{"formula": "SnGe", "sg": "Cm", "xc": "r2SCAN", "lattice constant a [Å]": 7.521, "lattice constant b [Å]": 12.95, "lattice constant c [Å]": 4.332, "density [g/cm³]": 5.527, "mean distance to the nearest neighbour [Å]": 2.562, "mean distance from Ge to its 4 nearest neighbours [Å]": 2.594}
{"formula": "mercury selenide (HgSe)", "sg": "C2", "xc": "r2SCAN+D3(BJ)", "lattice constant a [Å]": 7.476, "lattice constant b [Å]": 4.319, "lattice constant c [Å]": 9.808, "density [g/cm³]": 8.795, "mean distance to the nearest neighbour [Å]": 2.518, "mean distance from Se to its 2 nearest neighbours [Å]": 2.518, "lab value": "HgSe (F-43m): density = 8.25 g/cm³ (300 K)"}
{"formula": "SiO2", "sg": "I-42d", "case": "uniaxial [110] strain of +2%", "xc": "r2SCAN", "lattice constant a [Å]": 5.006, "lattice constant c [Å]": 7.285, "density [g/cm³]": 2.186, "mean distance to the nearest neighbour [Å]": 1.612, "shortest distance from Si to its first shell of neighbours [Å]": 1.612, "longest distance from Si to its first shell of neighbours [Å]": 1.612, "lab value": "unstrained SiO2 (amorphous, fused quartz glass): density = 2.2 g/cm³ (293 K); unstrained SiO2 (β-cristobalite, I-42d): a = 5.07, c = 7.17 Å"}
{"formula": "strontium zirconium titanium oxide (Sr2ZrTiO6)", "sg": "C2/m", "case": "biaxially strained by -0.8% in the (001) plane", "xc": "r2SCAN", "lattice constant a [Å]": 9.723, "lattice constant b [Å]": 5.625, "lattice constant c [Å]": 5.707, "density [g/cm³]": 5.331, "mean distance to the nearest neighbour [Å]": 2.087, "shortest distance from Sr to its first shell of neighbours [Å]": 2.536}
{"formula": "2H beta-GaSe", "case": "0.5 GPa", "xc": "r2SCAN+D3(BJ)", "lattice constant a [Å]": 3.743, "lattice constant c [Å]": 15.92, "density [g/cm³]": 5.112, "mean distance to the nearest neighbour [Å]": 2.438, "shortest distance from Ga to its first shell of neighbours [Å]": 2.425, "longest distance from Ga to its first shell of neighbours [Å]": 2.452, "lab value": "GaSe (hexagonal, P63/mmc) at ambient pressure: density = 5.03 g/cm³; GaSe (β (GaS type), P63/mmc) at ambient pressure: a = 3.755 Å (β assignment uncertain)"}
{"formula": "Hf2SnS2Se4", "sg": "P3m1", "case": "-1.5% biaxial strain in the (0001) plane", "xc": "r2SCAN+D3(BJ)", "lattice constant a [Å]": 3.673, "lattice constant c [Å]": 18.49, "density [g/cm³]": 6.577, "mean distance to the nearest neighbour [Å]": 2.612, "shortest distance from Sn to its first shell of neighbours [Å]": 2.577, "longest distance from Sn to its first shell of neighbours [Å]": 2.666}
{"formula": "Hg2Mg4SeTe5", "sg": "P3m1", "case": "uniaxial [11-20] strain of +1.6%", "xc": "r2SCAN", "lattice constant a [Å]": 4.548, "lattice constant c [Å]": 22.15, "density [g/cm³]": 5.028, "mean distance to the nearest neighbour [Å]": 2.755, "shortest distance from Te to its first shell of neighbours [Å]": 2.785, "longest distance from Te to its first shell of neighbours [Å]": 2.846}
{"formula": "Sn2TiS3Se3", "sg": "P3m1", "case": "1 GPa", "xc": "r2SCAN+rVV10", "lattice constant a [Å]": 3.653, "lattice constant c [Å]": 17.70, "density [g/cm³]": 5.020, "mean distance to the nearest neighbour [Å]": 2.567, "shortest distance from Sn to its first shell of neighbours [Å]": 2.570, "longest distance from Sn to its first shell of neighbours [Å]": 2.661}
{"formula": "Ge5SSe3Te", "sg": "R3m", "xc": "r2SCAN", "lattice constant a [Å]": 3.945, "lattice constant c [Å]": 53.53, "density [g/cm³]": 5.245, "mean distance to the nearest neighbour [Å]": 2.642}
{"formula": "Ga3Al3P4As2", "sg": "P3m1", "xc": "r2SCAN", "lattice constant a [Å]": 3.913, "lattice constant c [Å]": 19.17, "density [g/cm³]": 3.684, "mean distance to the nearest neighbour [Å]": 2.380}
{"formula": "silver indium aluminum selenide (Ag3InAl2Se6)", "sg": "I-4", "xc": "HSE06", "lattice constant a [Å]": 6.061, "lattice constant c [Å]": 33.88, "density [g/cm³]": 5.156, "mean distance to the nearest neighbour [Å]": 2.486, "mean distance from Ag to its 4 nearest neighbours [Å]": 2.676}
{"formula": "In4AsPSb2", "sg": "I-4", "case": "uniaxial [001] strain of -1%", "xc": "r2SCAN", "lattice constant a [Å]": 6.307, "lattice constant c [Å]": 12.38, "density [g/cm³]": 5.452, "mean distance to the nearest neighbour [Å]": 2.649, "shortest distance from P to its first shell of neighbours [Å]": 2.580, "longest distance from P to its first shell of neighbours [Å]": 2.580}